[rev-vdW-DF2] η2-CuAl(001) (Al/Cu-terminated, axes b < c < a) with an adlayer of C atoms, 1.23 nm² cell (remark: the surface itself rearranges; lies above a mixture of thinner and denser layers in rev-vdW-DF2): φ (coverage 8.9 nm⁻²) = 4.29 eV, mean atoms-in-molecules (Bader) net charge per adsorbate at 8.9 per square nanometre = -2.19 e
[r2SCAN+rVV10] initially bare Ru(10-10), after adsorbing 4.4 I per nm², 0.92 nm² cell (remark: r2SCAN+rVV10's magnetism here may be an artefact; this method missed its lab check on level shifts): work function Φ = 4.78 eV, work function change relative to the unmodified surface = -0.08 eV